Calculated properties

| Formula | Functional | Remark | Thermochemical threshold at 0 K [eV] |
|---|---|---|---|
| gas-phase dissociative electron attachment e⁻ + SiCl3(OMe) → SiCl3 + OCH3⁻ | B2GP-PLYP-D3(BJ)//ωB97X-D3(BJ) | not checked against measurements | 3.51 |